Calculations on the Li–Hf complex (Li_Zn–Hf_In) in IGZO (P2/m) (cation-ordered structure, lowest-energy configuration for each charge state) with HSE06 (remark: the supercell may bias an open shell's anisotropy; not checked against measurements) yield an E_f(strained) − E_f(unstrained) for q = +1 at EF = E_VBM, hydrostatic ΔV/V0 = -1.5% of -23 meV, an E_f(strained) − E_f(unstrained) for q = +1 at EF = E_VBM, hydrostatic ΔV/V0 = +1.5% of 11 meV, a change in defect formation energy at -2% biaxial strain in the (001) plane for charge state +1, with the Fermi level at the VBM of -50 meV, a change in defect formation energy at +2% biaxial strain in the (001) plane for charge state +1, with the Fermi level at the VBM of 41 meV, a change in defect formation energy at -1% strain under uniaxial stress along [100], charge state +1, Fermi level at the VBM of 7 meV and a change in defect formation energy at +1% strain under uniaxial stress along [100], charge state +1, Fermi level at the VBM of -9 meV.
Calculations on Mn on the Al site (Mn_Al) in aluminum nitride (minimum-energy configuration at every charge state) with HSE06 (remark: not checked against measurements) yield an E_f(strained) − E_f(unstrained) for q = +1 at EF = E_VBM, hydrostatic ΔV/V0 = -1.5% of 15 meV, an E_f(strained) − E_f(unstrained) for q = +1 at EF = E_VBM, hydrostatic ΔV/V0 = +1.5% of -15 meV, a change in defect formation energy at -2% biaxial strain in the (001) plane for charge state +1, with the Fermi level at the VBM of -60 meV, a change in defect formation energy at +2% biaxial strain in the (001) plane for charge state +1, with the Fermi level at the VBM of 48 meV, a formation enthalpy change of the defect in charge state +1 with uniaxial loading along [100] to -1% strain, preferred orientation, Fermi energy at the valence-band edge of -52 meV and a formation enthalpy change of the defect in charge state +1 with uniaxial loading along [100] to +1% strain, preferred orientation, Fermi energy at the valence-band edge of -28 meV.
Calculations on C on the O site (C_O) in alpha-quartz silica (minimum-energy configuration at every charge state) with HSE06 (remark: the supercell may bias an open shell's anisotropy; not checked against measurements) yield a hydrostatic strain-induced shift in formation energy for charge state q = 0 at ΔV/V = -1.5% of 39 meV, a hydrostatic strain-induced shift in formation energy for charge state q = 0 at ΔV/V = +1.5% of -38 meV, a change in defect formation energy at -2% biaxial strain in the (001) plane for charge state 0 of 95 meV, a change in defect formation energy at +2% biaxial strain in the (001) plane for charge state 0 of -96 meV, an E_form(ε = -1%) − E_form(ε = 0), uniaxial σ ∥ [100], q = 0, lowest-energy orientation of 8 meV and an E_form(ε = +1%) − E_form(ε = 0), uniaxial σ ∥ [100], q = 0, lowest-energy orientation of -51 meV.
Calculations on S on O's site in MgO (Fm-3m) (in its lowest form at each charge) with HSE06 (remark: the supercell may bias an open shell's anisotropy; not checked against measurements) yield an E_f(strained) − E_f(unstrained) for q = +1 at EF = E_VBM, hydrostatic ΔV/V0 = -1.5% of 255 meV, an E_f(strained) − E_f(unstrained) for q = +1 at EF = E_VBM, hydrostatic ΔV/V0 = +1.5% of -248 meV, a ΔEf at -2% biaxial strain in the (001) plane, lowest-energy defect orientation, q = +1, EF = E_VBM of 549 meV, a formation enthalpy change of the defect in charge state +1 with uniaxial loading along [110] to -1% strain, preferred orientation, Fermi energy at the valence-band edge of 90 meV and a formation enthalpy change of the defect in charge state +1 with uniaxial loading along [110] to +1% strain, preferred orientation, Fermi energy at the valence-band edge of -109 meV.
Calculations on Os on the Zr site (Os_Zr) in monoclinic zirconia (P21/c) (minimum-energy configuration at every charge state) with HSE06 (remark: the supercell may bias an open shell's anisotropy; not checked against measurements) yield a hydrostatic strain-induced shift in formation energy for charge state q = 0 at ΔV/V = -1.5% of -24 meV, a hydrostatic strain-induced shift in formation energy for charge state q = 0 at ΔV/V = +1.5% of 30 meV, a change in defect formation energy at -2% biaxial strain in the (001) plane for charge state 0 of -217 meV, a change in defect formation energy at +2% biaxial strain in the (001) plane for charge state 0 of 171 meV, a ΔEf (q = 0) at -1% strain under uniaxial stress along [100] of -8 meV and a ΔEf (q = 0) at +1% strain under uniaxial stress along [100] of 11 meV.
With HSE06, we obtain for N on O's site next to Si on Hf's site in HfO2 (Pca21) (in its lowest form at each charge) (remark: not checked against measurements) an E_f(strained) − E_f(unstrained) for q = +3 at EF = E_VBM, hydrostatic ΔV/V0 = -1.5% of -45 meV, an E_f(strained) − E_f(unstrained) for q = +3 at EF = E_VBM, hydrostatic ΔV/V0 = +1.5% of 14 meV, a change in defect formation energy at -2% biaxial strain in the (001) plane for charge state +3, with the Fermi level at the VBM of 95 meV, a change in defect formation energy at +2% biaxial strain in the (001) plane for charge state +3, with the Fermi level at the VBM of -187 meV, a change in defect formation energy at -1% strain under uniaxial stress along [100], charge state +3, Fermi level at the VBM of 21 meV and a change in defect formation energy at +1% strain under uniaxial stress along [100], charge state +3, Fermi level at the VBM of -28 meV.
Calculations on Tl at a substitutional site (Tl_Si) in silicon (minimum-energy configuration at every charge state) with HSE06 yield an E_f(strained) − E_f(unstrained) for q = -1 at EF = E_VBM, hydrostatic ΔV/V0 = -1.5% of 112 meV, an E_f(strained) − E_f(unstrained) for q = -1 at EF = E_VBM, hydrostatic ΔV/V0 = +1.5% of -110 meV, a ΔEf at -2% biaxial strain in the (001) plane, lowest-energy defect orientation, q = -1, EF = E_VBM of 86 meV, a ΔEf at +2% biaxial strain in the (001) plane, lowest-energy defect orientation, q = -1, EF = E_VBM of -359 meV, a formation enthalpy change of the defect in charge state -1 with uniaxial loading along [110] to -1% strain, preferred orientation, Fermi energy at the valence-band edge of -31 meV and a formation enthalpy change of the defect in charge state -1 with uniaxial loading along [110] to +1% strain, preferred orientation, Fermi energy at the valence-band edge of -84 meV.
With HSE06, we obtain for the F–vacancy complex (F_i–Va_Ga) in gallium nitride (minimum-energy configuration at every charge state) (remark: not checked against measurements) an E_f(strained) − E_f(unstrained) for q = -2 at EF = E_VBM, hydrostatic ΔV/V0 = -1.5% of 158 meV, an E_f(strained) − E_f(unstrained) for q = -2 at EF = E_VBM, hydrostatic ΔV/V0 = +1.5% of -164 meV, a change in defect formation energy at -2% biaxial strain in the (001) plane for charge state -2, with the Fermi level at the VBM of 217 meV, a change in defect formation energy at +2% biaxial strain in the (001) plane for charge state -2, with the Fermi level at the VBM of -614 meV, a formation enthalpy change of the defect in charge state -2 with uniaxial loading along [100] to -1% strain, preferred orientation, Fermi energy at the valence-band edge of -57 meV and a formation enthalpy change of the defect in charge state -2 with uniaxial loading along [100] to +1% strain, preferred orientation, Fermi energy at the valence-band edge of -135 meV.
Calculations on Hf on the Ga site (Hf_Ga) in β-gallium oxide (minimum-energy configuration at every charge state) with HSE06 (remark: not checked against measurements) yield an E_f(strained) − E_f(unstrained) for q = +1 at EF = E_VBM, hydrostatic ΔV/V0 = -1.5% of 137 meV, an E_f(strained) − E_f(unstrained) for q = +1 at EF = E_VBM, hydrostatic ΔV/V0 = +1.5% of -133 meV, a change in defect formation energy at -2% biaxial strain in the (001) plane for charge state +1, with the Fermi level at the VBM of 251 meV, a change in defect formation energy at +2% biaxial strain in the (001) plane for charge state +1, with the Fermi level at the VBM of -152 meV, a change in defect formation energy at -1% strain under uniaxial stress along [100], charge state +1, Fermi level at the VBM of 21 meV and a change in defect formation energy at +1% strain under uniaxial stress along [100], charge state +1, Fermi level at the VBM of -18 meV.
Calculations on Be on the C site (Be_C) in 4H-silicon carbide (P63mc) (minimum-energy configuration at every charge state) with HSE06 (remark: the same atoms are lower as another defect; the spin is unsure; not checked against measurements) yield a hydrostatic strain-induced shift in formation energy for charge state q = 0 at ΔV/V = -1.5% of 200 meV, a hydrostatic strain-induced shift in formation energy for charge state q = 0 at ΔV/V = +1.5% of -199 meV, a change in defect formation energy at -2% biaxial strain in the (001) plane for charge state 0 of 256 meV, a change in defect formation energy at +2% biaxial strain in the (001) plane for charge state 0 of -320 meV, an E_form(ε = -1%) − E_form(ε = 0), uniaxial σ ∥ [100], q = 0, lowest-energy orientation of 50 meV and an E_form(ε = +1%) − E_form(ε = 0), uniaxial σ ∥ [100], q = 0, lowest-energy orientation of -64 meV.
With HSE06, we obtain for the vacancy–O complex (Va_Si–O_N) in sinoite (disilicon dinitride oxide) (minimum-energy configuration at every charge state) (remark: not checked against measurements) an E_f(strained) − E_f(unstrained) for q = -1 at EF = E_VBM, hydrostatic ΔV/V0 = -1.5% of -126 meV, an E_f(strained) − E_f(unstrained) for q = -1 at EF = E_VBM, hydrostatic ΔV/V0 = +1.5% of 131 meV, a change in defect formation energy at -2% biaxial strain in the (001) plane for charge state -1, with the Fermi level at the VBM of -36 meV, a change in defect formation energy at -1% strain under uniaxial stress along [100], charge state -1, Fermi level at the VBM of 30 meV and a change in defect formation energy at +1% strain under uniaxial stress along [100], charge state -1, Fermi level at the VBM of -49 meV.
With HSE06, we obtain for Mo on Zn's site in wurtzite ZnO (P63mc) (in its lowest form at each charge) (remark: not checked against measurements) an E_f(strained) − E_f(unstrained) for q = +3 at EF = E_VBM, hydrostatic ΔV/V0 = -1.5% of 239 meV, an E_f(strained) − E_f(unstrained) for q = +3 at EF = E_VBM, hydrostatic ΔV/V0 = +1.5% of -239 meV, a change in defect formation energy at -2% biaxial strain in the (001) plane for charge state +3, with the Fermi level at the VBM of 495 meV, a change in defect formation energy at +2% biaxial strain in the (001) plane for charge state +3, with the Fermi level at the VBM of -545 meV, a formation enthalpy change of the defect in charge state +3 with uniaxial loading along [100] to -1% strain, preferred orientation, Fermi energy at the valence-band edge of 120 meV and a formation enthalpy change of the defect in charge state +3 with uniaxial loading along [100] to +1% strain, preferred orientation, Fermi energy at the valence-band edge of -28 meV.
Calculations on the vacancy–Si complex (Va_O–Si_Al) in corundum (alumina) (minimum-energy configuration at every charge state) with HSE06 (remark: not checked against measurements) yield an E_f(strained) − E_f(unstrained) for q = +1 at EF = E_VBM, hydrostatic ΔV/V0 = -1.5% of -75 meV, an E_f(strained) − E_f(unstrained) for q = +1 at EF = E_VBM, hydrostatic ΔV/V0 = +1.5% of 65 meV, a change in defect formation energy at -2% biaxial strain in the (001) plane for charge state +1, with the Fermi level at the VBM of -135 meV, a change in defect formation energy at +2% biaxial strain in the (001) plane for charge state +1, with the Fermi level at the VBM of 292 meV, a formation enthalpy change of the defect in charge state +1 with uniaxial loading along [100] to -1% strain, preferred orientation, Fermi energy at the valence-band edge of -34 meV and a formation enthalpy change of the defect in charge state +1 with uniaxial loading along [100] to +1% strain, preferred orientation, Fermi energy at the valence-band edge of 32 meV.
Calculations on the vacancy–vacancy complex (Va_Si–Va_O) in zircon-type hafnium silicate (minimum-energy configuration at every charge state) with HSE06 (remark: not checked against measurements) yield an E_f(strained) − E_f(unstrained) for q = -2 at EF = E_VBM, hydrostatic ΔV/V0 = -1.5% of 115 meV, an E_f(strained) − E_f(unstrained) for q = -2 at EF = E_VBM, hydrostatic ΔV/V0 = +1.5% of -155 meV, a change in defect formation energy at -2% biaxial strain in the (001) plane for charge state -2, with the Fermi level at the VBM of 112 meV, a change in defect formation energy at +2% biaxial strain in the (001) plane for charge state -2, with the Fermi level at the VBM of -302 meV, a formation enthalpy change of the defect in charge state -2 with uniaxial loading along [100] to -1% strain, preferred orientation, Fermi energy at the valence-band edge of -3 meV and a formation enthalpy change of the defect in charge state -2 with uniaxial loading along [100] to +1% strain, preferred orientation, Fermi energy at the valence-band edge of -101 meV.
With HSE06, we obtain for the O–O complex (O_i–O_i) in c-indium oxide (minimum-energy configuration at every charge state) (remark: not checked against measurements) a hydrostatic strain-induced shift in formation energy for charge state q = 0 at ΔV/V = -1.5% of 271 meV, a hydrostatic strain-induced shift in formation energy for charge state q = 0 at ΔV/V = +1.5% of -262 meV, a strain-induced change in formation energy of the defect in charge state 0, most favourable orientation, (001) biaxial strain of -2% of 320 meV, a strain-induced change in formation energy of the defect in charge state 0, most favourable orientation, (001) biaxial strain of +2% of -392 meV, an E_form(ε = -1%) − E_form(ε = 0), uniaxial σ ∥ [110], q = 0, lowest-energy orientation of 18 meV and an E_form(ε = +1%) − E_form(ε = 0), uniaxial σ ∥ [110], q = 0, lowest-energy orientation of -115 meV.
With HSE06, we obtain for Ga on the Si site (Ga_Si) in β-silicon nitride (minimum-energy configuration at every charge state) (remark: not checked against measurements) an E_f(strained) − E_f(unstrained) for q = -1 at EF = E_VBM, hydrostatic ΔV/V0 = -1.5% of 162 meV, an E_f(strained) − E_f(unstrained) for q = -1 at EF = E_VBM, hydrostatic ΔV/V0 = +1.5% of -160 meV, a change in defect formation energy at -2% biaxial strain in the (001) plane for charge state -1, with the Fermi level at the VBM of 294 meV, a change in defect formation energy at +2% biaxial strain in the (001) plane for charge state -1, with the Fermi level at the VBM of -308 meV, a formation enthalpy change of the defect in charge state -1 with uniaxial loading along [100] to -1% strain, preferred orientation, Fermi energy at the valence-band edge of 19 meV and a formation enthalpy change of the defect in charge state -1 with uniaxial loading along [100] to +1% strain, preferred orientation, Fermi energy at the valence-band edge of -58 meV.